Calculated properties

r²SCAN+rVV10 run on polar orthorhombic (Pca21) HfO2 with Y on 6.25% of the cation sites and compensating vacancies on 1.56% of the O sites, (001) film at 0% biaxial strain, one quasi-random Hf30Y2O63 cell finished: effective coordination number of yttrium = 6.4, mean interatomic distance from Y to its bonded neighbors = 2.254 Å, effective coordination number of hafnium = 6.7, mean interatomic distance from Hf to its bonded neighbors = 2.129 Å, effective coordination number of oxygen = 3.4, mean interatomic distance from O to its bonded neighbors = 2.133 Å